Calculated properties

crystal, space group, system, theory, remark, result
Mg3 Sc3 Y1(0001) slab, "P6₃/m, #176", 10.5 Å film, HSE03, -, DOS near E_F (about ±0.2 eV) 1.404 states/eV per atom
La6 Pt1 Zn5(0 1 0) slab, "Cmmm, #65", 7.8 Å film, HSE06, -, DOS near E_F (about ±0.2 eV) 0.804 states/eV per atom
Al1 La5 Zn4(1 0 1) slab, "P4/mmm, #123", 10.9 Å film, r2SCAN, -, DOS near E_F (about ±0.2 eV) 0.880 states/eV per atom
Ba4 Ca2 Sr3(0 1 0) slab, "C2/m, #12", 6.7 Å film, r2SCAN+SOC, -, DOS near E_F (about ±0.2 eV) 1.394 states/eV per atom
Au1 Ni1 Sb1 Sn1, -, "film with its surfaces parallel to the (112̄0) planes, about 10 Å thick (on the ordered crystal's own axes)", HSEsol, -, DOS near E_F (about ±0.2 eV) 0.378 states/eV per atom
Bi1 Cu1 Zn1(1 1 0) slab, "F4̄3m, #216", 4.4 Å film, r2SCAN, doubtful, DOS near E_F (about ±0.2 eV) 0.224 states/eV per atom
Hf6 Sn2 Zn1(101̄0) slab, "P6̄2m, #189", 19.8 Å film, optB86b-vdW, -, DOS near E_F (about ±0.2 eV) 0.977 states/eV per atom
Ir2 Si1 Zr1(0 0 1) slab, "Cmcm, #63", 13.8 Å film, HSE06, -, DOS near E_F (about ±0.2 eV) 0.497 states/eV per atom
Cu2 Ni2 Ru1(112̄0) slab, "R3̄m, #166", 6.4 Å film, PBEsol+SOC, -, DOS near E_F (about ±0.2 eV) 1.139 states/eV per atom; maximum local spin moment 0.381 Bohr magnetons; magnitude of the largest atomic orbital magnetic moment 0.025 Bohr magnetons
Cu1 Sr1(112̄0) slab, "R3̄m, #166", 8.5 Å film, HSE06, doubtful, DOS near E_F (about ±0.2 eV) 0.392 states/eV per atom
Cu2 La3 Ni7(1 0 0) slab, "C2/m, #12", 4.1 Å film, r2SCAN, "doubtful: the average over energy may be far from the value at the Fermi level itself, and can even change the other way", DOS near E_F (about ±0.2 eV) 0.795 states/eV per atom
In3 Pd1 Ru2 Sc3(101̄0) slab, "P6̄2m, #189", 6.6 Å film, r2SCAN+SOC, -, DOS near E_F (about ±0.2 eV) 0.734 states/eV per atom